First-principles data

Calculations on the Nb_{Zr}–V_{O} pair in baddeleyite (zirconium(IV) oxide) (charge 0, spin 1/2, on the O site with 4 Zr at a mean 2.21 Å, about C1 symmetry, nucleus: O with 1 Nb at 2.17 Å and 3 Zr at 2.19 to 2.22 Å, 2.17 Å from the atom with the most spin) with PBEsol on HSE06 geometries yield an a_iso(¹⁷O) of 1.70 MHz, an anisotropic ¹⁷O hyperfine coupling constant b (A∥ = a + 2b) of -2.70 MHz, a nuclear quadrupole coupling constant of ¹⁷O of 1.08 MHz and a Voronoi spin population of the atom of 0.028 electrons.
Calculations on the Sc_{Hf}–Ta_{Hf} pair in monoclinic hafnium(IV) oxide (charge -1, spin 1/2, about C1 symmetry, nucleus: O with 1 Hf at 2.01 Å, 1 Ta at 2.02 Å and 1 Sc at 2.15 Å, 2.02 Å from the atom with the most spin) with PBEsol on HSE06 geometries yield an a_iso(¹⁷O) of 4.83 MHz, an anisotropic ¹⁷O hyperfine coupling constant b (A∥ = a + 2b) of -2.92 MHz, a nuclear quadrupole coupling constant of ¹⁷O of -1.34 MHz and a Voronoi spin population of the atom of 0.038 electrons.
Calculations on the point defect Al_{Si} in zirconium(IV) silicate (ZrSiO4) in I41/amd (charge 0, spin 1/2, about Cs symmetry, nucleus: O with 1 Si at 1.63 Å and 2 Zr at 2.13 to 2.31 Å, 2.8 Å from the atom with the most spin, mean of 2 alike) with HSE06 (remark: a lower, rearranged state exists) yield an a_iso(¹⁷O) of -4.84 MHz, an anisotropic ¹⁷O hyperfine coupling constant b (A∥ = a + 2b) of -5.33 MHz, a nuclear quadrupole coupling constant of ¹⁷O of 2.85 MHz, an asymmetry parameter of the electric-field-gradient (EFG) tensor of 0.89, a Voronoi spin population of the atom of 0.028 electrons and a PAW-sphere s spin population of the atom of 0.001 electrons.
With r2SCAN on HSE06 geometries, we obtain for the F_{O}–V_{Y} pair in cubic yttrium sesquioxide (charge -1, spin 1/2, on the Y site with 6 O at a mean 2.28 Å, about C1 symmetry, nucleus: O with 3 Y at 2.15 to 2.21 Å, 3.19 Å from the atom with the most spin) (remark: this charge is never the stable one; in a test radical the isotropic part was over 25% off the all-electron value) an a_iso(¹⁷O) of -6.14 MHz and an anisotropic ¹⁷O hyperfine coupling constant b (A∥ = a + 2b) of -6.94 MHz.
Calculations on the F_{O}–Y_{Hf} pair in hafnium(IV) silicate (HfSiO4) in I41/amd (charge -1, spin 1/2, about Cs symmetry, nucleus: O with 1 Si at 1.64 Å and 2 Hf at 2.08 to 2.28 Å, 1.64 Å from the atom with the most spin, mean of 2 alike) with HSE06 (remark: this charge is never the stable one) yield an a_iso(¹⁷O) of -57.6 MHz, an anisotropic ¹⁷O hyperfine coupling constant b (A∥ = a + 2b) of -8.56 MHz, a nuclear quadrupole coupling constant of ¹⁷O of 3.12 MHz, an asymmetry parameter of the electric-field-gradient (EFG) tensor of 0.83, a Voronoi spin population of the atom of 0.061 electrons and a PAW-sphere s spin population of the atom of 0.006 electrons.
With r2SCAN on HSE06 geometries, we obtain for the La_{Al}–La_{Al} pair in alpha-aluminum(III) oxide (charge -1, spin 1/2, about C1 symmetry, nucleus: O with 3 Al at 1.79 to 1.98 Å and 1 La at 2.20 Å, 2.2 Å from the atom with the most spin) (remark: in a test radical the isotropic part was over 25% off the all-electron value) an a_iso(¹⁷O) of -44.2 MHz and an anisotropic ¹⁷O hyperfine coupling constant b (A∥ = a + 2b) of -5.65 MHz.
With r2SCAN on HSE06 geometries, we obtain for the point defect Os_{Si} in alpha-quartz silicon(IV) oxide (charge -1, spin 3/2, about C2 symmetry, nucleus: O with 2 Si at 1.60 to 1.62 Å, 4.36 Å from the atom with the most spin, mean of 2 alike) (remark: in a test radical the isotropic part was over 25% off the all-electron value) an a_iso(¹⁷O) of -0.62 MHz and an anisotropic ¹⁷O hyperfine coupling constant b (A∥ = a + 2b) of -0.18 MHz.
With HSE06, we obtain for La on Zr's site next to Sc on Hf's site in HfZrO4 in Pc (polar orthorhombic phase, Hf and Zr in alternate (001) planes, charge -1, spin 1/2, about C1 symmetry, nucleus: O with 1 Zr at 2.11 Å, 2 Hf at 2.13 to 2.25 Å and 1 La at 2.46 Å, 4.68 Å from the atom with the most spin) (remark: this charge is never the stable one) an a_iso(¹⁷O) of -3.37 MHz, an anisotropic ¹⁷O hyperfine coupling constant b (A∥ = a + 2b) of -2.40 MHz, a nuclear quadrupole coupling constant of ¹⁷O of -1.57 MHz, an asymmetry parameter of the electric-field-gradient (EFG) tensor of 0.76, a Voronoi spin population of the atom of 0.013 electrons and a PAW-sphere s spin population of the atom of 0.001 electrons.
Calculations on Al on Ti's site next to Ga on Ti's site in rutile TiO2 in P42/mnm (charge -1, spin 1/2, about C1 symmetry, nucleus: O with 2 Ti at 1.89 to 1.99 Å and 1 Al at 1.94 Å, 2.69 Å from the atom with the most spin, mean of 2 alike) with HSE06 (remark: this charge is never the stable one) yield an a_iso(¹⁷O) of -6.36 MHz, an anisotropic ¹⁷O hyperfine coupling constant b (A∥ = a + 2b) of -4.69 MHz, a Voronoi spin population of the atom of 0.025 electrons, a PAW-sphere s spin population of the atom of 0.001 electrons and a site-projected net spin of p character (PAW sphere) of 0.023 electrons.
With HSE06, we obtain for the point defect Pd_{Zn} in zincite (zinc monoxide) (charge +2, spin 1, about C3v symmetry, nucleus: O with 1 Pd at 2.00 Å and 3 Zn at 2.01 to 2.06 Å, 2.0 Å from the atom with the most spin, mean of 3 alike) an a_iso(¹⁷O) of -25.3 MHz, an anisotropic ¹⁷O hyperfine coupling constant b (A∥ = a + 2b) of -17.0 MHz, a nuclear quadrupole coupling constant of ¹⁷O of -6.02 MHz, an asymmetry parameter of the electric-field-gradient (EFG) tensor of 0.64, a Voronoi spin population of the atom of 0.319 electrons and a PAW-sphere s spin population of the atom of 0.008 electrons.
With PBEsol on HSE06 geometries, we obtain for the point defect Cu_{Ge} in rutile germanium(IV) oxide in P42/mnm (charge -2, spin 1/2, about C2h symmetry, nucleus: O with 2 Ge at 1.80 to 1.81 Å and 1 Cu at 2.00 Å, 2.0 Å from the atom with the most spin, mean of 2 alike) an a_iso(¹⁷O) of -44.9 MHz, an anisotropic ¹⁷O hyperfine coupling constant b (A∥ = a + 2b) of -11.9 MHz and a Voronoi spin population of the atom of 0.069 electrons.
With r2SCAN on HSE06 geometries, we obtain for the F_{O}–Fe_{Ga} pair in monoclinic gallium sesquioxide (charge +1, spin 5/2, on the O site with 3 Ga at a mean 1.91 Å and the Ga site with 6 O at a mean 2.00 Å, about C1 symmetry, nucleus: O with 3 Ga at 1.89 to 2.05 Å and 1 Fe at 2.10 Å, 2.1 Å from the atom with the most spin) (remark: in a test radical the isotropic part was over 25% off the all-electron value) an a_iso(¹⁷O) of -10.8 MHz and an anisotropic ¹⁷O hyperfine coupling constant b (A∥ = a + 2b) of -2.50 MHz.
Calculations on the B_{Mg}–Ti_{Mg} pair in rock-salt magnesium monoxide (charge +2, spin 1/2, about C1 symmetry, nucleus: O with 5 Mg at 2.09 to 2.14 Å and 1 Ti at 2.15 Å, 2.15 Å from the atom with the most spin) with HSE06 yield an a_iso(¹⁷O) of 1.08 MHz, an anisotropic ¹⁷O hyperfine coupling constant b (A∥ = a + 2b) of -2.49 MHz, a nuclear quadrupole coupling constant of ¹⁷O of -0.78 MHz, an asymmetry parameter of the electric-field-gradient (EFG) tensor of 0.08, a Voronoi spin population of the atom of 0.017 electrons and a site-projected net spin of p character (PAW sphere) of 0.004 electrons.
Calculations on Ni on La's site in hexagonal La2O3 in P-3m1 (charge +1, spin 2, about Cs symmetry, nucleus: O with 5 La at 2.67 to 2.81 Å and 4 O at 2.96 to 3.03 Å, 3.34 Å from the atom with the most spin) with DD-PBE0 on HSE06 geometries (remark: a lower, rearranged state exists) yield an a_iso(¹⁷O) of -9.82 MHz, an anisotropic ¹⁷O hyperfine coupling constant b (A∥ = a + 2b) of -31.4 MHz, a nuclear quadrupole coupling constant of ¹⁷O of -15.6 MHz and a Voronoi spin population of the atom of 0.868 electrons.